La2IrAgGa [P21/m] was studied in r²SCAN, where its interband ε2 (0.5 eV) equals 78, its interband ε2 (0.75 eV) equals 57, its interband ε2 (1 eV) equals 38, its interband ε2 (1.25 eV) equals 26, its interband ε2 (1.5 eV) equals 22 and its interband ε2 (2 eV) equals 17. Within r²SCAN, Ba4PtAg2 [C2/m] is found to have a bulk modulus of 20 GPa. Ac2Cu2O5 [C2/m] was studied in r2SCAN+U, where its nearest neighbours (Cu–O) equals 1.87 Å and its nearest neighbours (Ac–O) equals 2.48 Å. InSbS2 [R-3m] was studied in HSE, where its calculated band gap equals 0.00 eV. Within r²SCAN, Sc2ZrNiCu2Al3 [Amm2] is found to have a shear modulus of 53.0 GPa, a Young's modulus of 138 GPa, a Poisson ratio of 0.30, a density of 5.07 g/cm³, a hydrostatic bulk modulus of 117 GPa and a universal anisotropy index of 2.3. Within r²SCAN, La2Ir3PdGa4 [P-4m2] is found to have a resistivity times mean free path along worst axis of 32.1 ×10⁻¹⁶ Ω m². Sr2CeHfAs4 [P2/m] was studied in r2SCAN+rVV10, where its mean Bader charge (Sr) equals 1.41 e, its mean Bader charge (Ce) equals 1.65 e, its mean Bader charge (Hf) equals 1.89 e and its mean Bader charge (As) equals -1.59 e. Within r²SCAN, ScTiSb [I4/mmm] is found to have a plasma frequency of 2.37 eV, a rms Fermi velocity of 2.66 ×10⁵ m/s, a resistivity times mean free path of 24.6 ×10⁻¹⁶ Ω m², a lowest plasma frequency of 1.93 eV, a highest plasma frequency of 2.57 eV and a resistivity times mean free path along best axis of 21.1 ×10⁻¹⁶ Ω m². Fe8Co2Ni [C2/m] was studied in r²SCAN (remark: metallic, and in good metals electrons carry most of the heat), where its bulk over shear modulus equals 2.08, its longitudinal sound speed equals 6.17 km/s, its transverse sound speed equals 3.34 km/s, its mean sound speed equals 3.73 km/s, its Debye temperature equals 491 K and its minimum lattice thermal conductivity equals 1.4 W/(m K). Within r²SCAN, Y6UO12 [R-3] is found to have a bulk modulus of 147 GPa. Ba2La4CuPtO10 [Cmmm] was studied in r2SCAN+U, where its magnetisation equals 0.042 T. Within r²SCAN, cotunnite-type BaH2 is found to have a shear modulus of 18.1 GPa, a Young's modulus of 45.5 GPa, a Poisson ratio of 0.26, a density of 4.17 g/cm³, a hydrostatic bulk modulus of 30.7 GPa and a universal anisotropy index of 0.07. When it is measured, the density is 4.21 g/cm³ (298 K). Within r²SCAN, Y4Ir7Sn6 [Im-3m] is found to have a states at the Fermi level per eV per atom of its element (Y 4d) of 0.40, a states at the Fermi level per eV per atom of its element (Ir 5d) of 0.36, a states at the Fermi level per eV per atom of its element (Sn 5s) of 0.011 and a states at the Fermi level per eV per atom of its element (Sn 5p) of 0.14. Sr3RhIn3Sn2 [P-62m] was studied in r²SCAN, where its field gradient Vzz (In) equals -9.06 ×10²¹ V/m², its field gradient's asymmetry (In) equals 0.08, its quadrupole coupling size (In) equals 169 MHz, its highest NQR line (In) equals 28.2 MHz, its field gradient Vzz (Sn) equals -26.6 ×10²¹ V/m² and its field gradient's asymmetry (Sn) equals 0.00. Ba3GeTe4 [Pmn21] was studied in r2SCAN+rVV10, where its band centre from the valence band top (filled shells, Te 5s) equals -9.75 eV, its electrons per atom (filled shells, Te 5p) equals 5.1 and its band centre from the valence band top (filled shells, Te 5p) equals -1.24 eV. Within r²SCAN, TiW3B4 [Pmm2] is found to have a mean Bader basin volume (Ti) of 8.4 Å³, a mean Bader basin volume (W) of 13.3 Å³ and a mean Bader basin volume (B) of 8.5 Å³.